DFT-r2SCAN run on hexagonal titanium aluminum nitride Ti2AlN [P63/mmc, no. 194], one H atom captured by the N monovacancy, H next to 6 Ti finished: shortest H-Ti interatomic distance = 2.12 Å, off-center displacement of H from the vacancy at the nearest ideal N site = 0.00 Å
DFT-r2SCAN run on tetragonal dititanium nitride (Ti2N) [P42/mnm, no. 136], one H atom captured by the Ti monovacancy, H next to 3 Ti and 1 N finished: shortest H-Ti interatomic distance = 1.84 Å, shortest H-N interatomic distance = 2.35 Å, H distance to the closest unrelaxed Ti site (occupied sites only) = 1.74 Å, H displacement from the center of the nearest Ti vacancy = 1.8 Å
DFT-r2SCAN run on tetragonal titanium aluminide (TiAl) [P4/mmm, no. 123], one H atom captured by the Al monovacancy, H next to 4 Ti (remark: run without spin, though r2SCAN would give the crystal moments) finished: shortest H-Ti interatomic distance = 2.01 Å, off-center displacement of H from the vacancy at the nearest ideal Al site = 1.47 Å